First-principles data

LAK with a full core hole on r²SCAN geometries predicts that an O atom (neighbours Ga at 1.81 Å (which has 4 O), Zn at 1.93 Å (4 O), Zn at 1.95 Å (4 O)) in gallium zinc oxide (amorphous, 2 Ga per 1 Zn) (defect-free, quenched sample 7, 1 eV broadening, energy scale calibrated to ZnO's measured peak) (remark: such values missed their lab check; a learned potential made the glass) has an O K-edge XANES onset energy at σ = 0.25 Mb of 531.78 eV, an E$_{centroid}$ (O K-edge XAS, 528–548 eV) of 538.74 eV, a position of the 1st of 2 absorption peaks at the O K edge of 535.6 eV and an absorption peak position E$_{peak}$ at the O K edge (peak 2 of 2) of 544.4 eV.

r²SCAN with a full core hole predicts that an O atom (neighbours In at 2.05 Å (which has 5 O), In at 2.06 Å (5 O), In at 2.16 Å (6 O); 2.6 Å from the defect) at an O vacancy (charge +2; the missing O was bonded to 4 In; nearest metals In at 2.3 Å, In at 2.4 Å, In at 2.5 Å, In at 2.8 Å and In at 3.0 Å) in amorphous In-Ga oxide (In:Ga = 2:1) (1 eV broadening, energy scale calibrated to ZnO's measured peak) (remark: such values missed their lab check; a learned potential made the glass) has an O K-edge XANES onset energy at σ = 0.25 Mb of 531.22 eV, an E$_{centroid}$ (O K-edge XAS, 528–548 eV) of 538.44 eV, a position of the 1st of 4 absorption peaks at the O K edge of 532.4 eV, an absorption peak position E$_{peak}$ at the O K edge (peak 2 of 4) of 536.1 eV, an oxygen K-edge NEXAFS peak position (3rd peak out of 4) of 540.8 eV and an O K-edge XANES peak energy (peak 4 of 4) of 545.2 eV.

LAK with a full core hole on r²SCAN geometries gives an O atom (neighbours Ga at 1.86 Å (which has 4 O), Zn at 2.05 Å (4 O), In at 2.18 Å (6 O), In at 2.36 Å (6 O); 2.58 Å from the defect) at an O vacancy (charge 0; the missing O was bonded to 1 In, 2 Ga and 1 Zn; nearest metals In at 1.2 Å, Ga at 1.7 Å, Ga at 2.3 Å, Zn at 2.6 Å and In at 3.6 Å) in amorphous InGaZnO4 (cooled at 270 K/ps) (1 eV broadening, energy scale calibrated to ZnO's measured peak) (remark: such values missed their lab check; a learned potential made the glass) an O K-edge XANES onset energy at σ = 0.25 Mb of 532.16 eV, an E$_{centroid}$ (O K-edge XAS, 528–548 eV) of 538.30 eV, a position of the 1st of 3 absorption peaks at the O K edge of 534.1 eV, an absorption peak position E$_{peak}$ at the O K edge (peak 2 of 3) of 537.2 eV and an oxygen K-edge NEXAFS peak position (3rd peak out of 3) of 540.0 eV.

LAK with a full core hole on r²SCAN geometries predicts that an O atom (neighbours Ga at 1.85 Å (which has 4 O), In at 2.16 Å (6 O), Ga at 2.19 Å (5 O), In at 2.42 Å (6 O)) in amorphous indium gallium zinc oxide with an atomic ratio of In:Ga:Zn = 3:2:1 (defect-free, quenched sample 6, 1 eV broadening, energy scale calibrated to ZnO's measured peak) (remark: such values missed their lab check; a learned potential made the glass) has an O K-edge XANES onset energy at σ = 0.25 Mb of 531.93 eV, an E$_{centroid}$ (O K-edge XAS, 528–548 eV) of 538.37 eV, a position of the 1st of 2 absorption peaks at the O K edge of 533.7 eV and an absorption peak position E$_{peak}$ at the O K edge (peak 2 of 2) of 539.4 eV.

r²SCAN with half a core hole gives an O atom (neighbours Ga at 1.92 Å (which has 4 O), Zn at 2.00 Å (4 O), Zn at 2.01 Å (4 O), Zn at 2.15 Å (4 O); 3.04 Å from the defect) at an O vacancy (charge 0; the missing O was bonded to 2 Ga and 1 Zn; nearest metals Ga at 1.7 Å, Zn at 1.9 Å, Ga at 2.9 Å, Ga at 3.0 Å and Ga at 3.6 Å) in gallium zinc oxide (amorphous, 1 Ga per 1 Zn) (1 eV broadening, energy scale calibrated to ZnO's measured peak) (remark: such values missed their lab check; a learned potential made the glass; includes a lasting rearrangement of the glass) an O K-edge XANES onset energy at σ = 0.25 Mb of 532.47 eV, an E$_{centroid}$ (O K-edge XAS, 528–548 eV) of 538.74 eV, a position of the 1st of 3 absorption peaks at the O K edge of 535.4 eV, an absorption peak position E$_{peak}$ at the O K edge (peak 2 of 3) of 538.1 eV and an oxygen K-edge NEXAFS peak position (3rd peak out of 3) of 546.0 eV.